crystal & space group & case & functional & remark & result \\
\hline
clean Si(001)-(2×1) apart from the reaction site & - & reaction C(CH3)3* → H* + CH2C(CH3)2(g) (β-hydride elimination; the group's β H atom goes to a surface Si atom that is two bonds from its site) at the two atoms of one dimer (Si-C(CH3)3 and Si-H), periodic surface cell, 2.36 nm² & HSE06-D3(BJ)//r²SCAN+rVV10 & not checked against measurements; a state with two lone dangling bonds may have a lower, spin-polarized form & activation energy barrier (E$_a$) 2.11 eV; barrier for the back reaction of the adsorbed products 1.20 eV; maximum uphill energy along the full pathway through desorption, from any state to any later one 2.11 eV \\
reaction SiH2* → SiH* + H* on Si-terminated ZrSi2(021) (axes c < a < b) & - & - & r²SCAN+rVV10//rev-vdW-DF2 & the same calculation in rev-vdW-DF2 missed its lab check & intrinsic activation energy of the surface step, from the adsorbed reactant 0.28 eV \\
a-Al$_2$O$_3$ with a surface OH coverage of 7.2 per nm² & - & reaction Ta(NMe2)5 → Ta(NMe2)4* + NMe2* (Ta(NMe2)5 = pentakis(dimethylamido)tantalum), simulation cell cross-section 1.11 nm² & ωB97M-V//r²SCAN+rVV10 & r2SCAN+rVV10 missed its lab check on barriers; a higher saddle may lie on the way; a lower path may exist; crowded by its periodic images; includes a rearrangement of the surface; one patch of a glass that a learned potential made; other bonds change too; the slab has a lower form & reaction barrier from the adsorbed state 3.01 eV \\
beta-Ga$_2$O$_3$ & C2/m & complex of interstitial O and an Al-for-Ga substitution ($\mathrm{O_{i}}$–$\mathrm{Al_{Ga}}$), ground-state structure at each charge state q & r²SCAN & not checked against measurements & (+1/0) thermodynamic transition level above the valence band edge 0.63 eV; rate of change with pressure of E$_T$ − E$_V$ for the (+1/0) level -4 meV/GPa; d(E$_C$ − E$_T$)/dp, +1/0 level 49 meV/GPa \\
near-interface Sn_Ga plus H in an a-Al$_2$O$_3$/a-InGa$_3$Zn$_2$O$_8$ stack & - & 0.7 Å from interface 1 on the amorphous InGa$_3$Zn$_2$O$_8$ side & HSE & one site in one model; this method missed its lab check & 119Sn isotropic hyperfine interaction at the main spin-bearing atom, charge state +1 -12174.6 MHz \\
two-atom system of uncharged Ti and Mo in free space & - & lowest-energy state found, separate α and β spatial orbitals & scalar-relativistic r²SCAN & - & difference between the numbers of majority- and minority-spin electrons at 0.6 Å 0.00; difference between the numbers of majority- and minority-spin electrons at 0.7 Å 0.00; difference between the numbers of majority- and minority-spin electrons at 0.8 Å 0.00; difference between the numbers of majority- and minority-spin electrons at 0.9 Å 0.00; difference between the numbers of majority- and minority-spin electrons at 1 Å 0.00; difference between the numbers of majority- and minority-spin electrons at 1.1 Å 0.00 \\
CoSi$_2$ & Fm$\bar{3}$m & interstitial Si ($\mathrm{Si_{i}}$), with one cobalt atom dislodged from its original site & r²SCAN + dilute-defect thermodynamics & not checked against measurements & E$_f$,eff (low T, stoichiometric composition) 1.43 eV \\
amorphous Si-O-C network in which 9% of the atoms are C and none are H (model stoichiometry Si$_{42}$C$_{10}$O$_{64}$) & - & one triplet O2 molecule, diffusion bottleneck in a single cell, Si7O7 ring, centred 2.36 Å from the closest atom of the pristine glass, closest O···O contact 2.48 Å & r²SCAN+rVV10 & the glass is a bond-switching model; the search can miss sites where the gas takes an electron or reacts & hopping distance for the barrier crossing 7.2 angstrom; max net atomic shift over the hop (glass atoms only) 0.1 angstrom; diffusion barrier of that individual hop from its less stable site, with coarser settings 0.61 eV; barrier height of that single hop above the lower of its two minima, at coarser numerical settings 0.74 eV \\
Sn-doped polar orthorhombic (Pca2_1) Hf$_{0.5}$Zr$_{0.5}$O$_2$ with Sn on 6.25% of the cation sites and uncompensated vacancies on 1.56% of the O sites & - & zero pressure, single Hf$_{15}$Zr$_{15}$Sn$_2$O$_{63}$ SQS realization, uniform (no nucleation or domain walls) switching via Pbcm with through-plane O displacement past the cations & GGA-PBEsol & the same calculation in r2SCAN+rVV10 missed its lab check; real films switch at far lower fields & intrinsic E$_c$ from the steepest slope of the path (forward) 14.6 MV/cm; intrinsic E$_c$ from the steepest slope of the path (backward) 15.1 MV/cm \\
β-Si$_3$N$_4$(0001) surface with OH and NH densities of 6.0 and 6.0 nm⁻², respectively & - & bis(ethylcyclopentadienyl)ruthenium adsorbed on a full inhibitor layer of bis(dimethylamino)dimethylsilane (bound by SiMe2(NMe2)2 + H* → SiC4H12N* + C2H7N; 2.0 per nm²), less one molecule per cell,, simulation cell cross-section 1.50 nm² & transition-state theory on HSE06-D3(BJ)//r²SCAN+rVV10 & not checked against measurements; the slab has a lower form; with estimated vibrations & Arrhenius activation energy for molecular desorption (250 °C) 1.10 eV; 150 °C rate constant for desorption as the intact molecule, as log10(k/s⁻¹) 5.1; 250 °C rate constant for desorption as the intact molecule, as log10(k/s⁻¹) 7.6; 350 °C rate constant for desorption as the intact molecule, as log10(k/s⁻¹) 9.3 \\
cleavage of the AlF(NH$_2$)–F bond in gas-phase AlF$_2$(NH$_2$) & - & - & CCSD(T)//ωB97X-D3(BJ) & not checked against measurements & bond dissociation energy (BDE) at 0 K 6.82 eV \\
amorphous In-Zn oxide (In:Zn = 2:1) & - & In atom (neighbours O at 2.09, 2.13, 2.20, 2.30 and 2.48 Å; H at 1.84 Å; nearest metal In at 3.18 Å; 1.84 Å from the defect) at an O vacancy holding one H (charge +1; as H on metal; the missing O was bonded to 4 In; nearest metals In at 2.1 Å, In at 2.2 Å, In at 2.6 Å, In at 3.0 Å and In at 3.5 Å) & r²SCAN ΔSCF & not checked against measurements; a learned potential made the glass; without the cell's charged background, about 0.2 eV higher per unit of positive charge & XPS chemical shift ΔE$_b$ of the In 3d level relative to its mean in the defect-free film 0.04 eV \\